| Compound | Space group | System | Method | Remark | Relative energy E_rel (reference: P4mm structure) [meV per atom] |
|---|---|---|---|---|---|
| cubic PbTiO3 | Pm-3m | started as Pmmm | PET-OMat-S (machine-learned potential) | - | 39.85 |
| Ag1 In1 | Pm-3m, cubic | - | SCAN | doubtful: it includes the strain energy of another functional's geometry | 45.89 |
| rhombohedral barium metatitanate | - | - | revPBE | doubtful: it includes the strain energy of another functional's geometry | -3.62 |
| Bi1 Na1 O2 | P63/mmc, hexagonal | - | PBE | - | 96.42 |
| SrHfO3 (strontium hafnium oxide) | Amm2, orthorhombic | - | PET-OMAD-S (machine-learned potential) | - | -0.19 |
| cubic calcium titanium trioxide | - | - | r2SCAN | - | 11.07 |
| SrTiO3 (strontium titanium trioxide) | R3m, rhombohedral | - | PBE+SOC | - | -0.38 |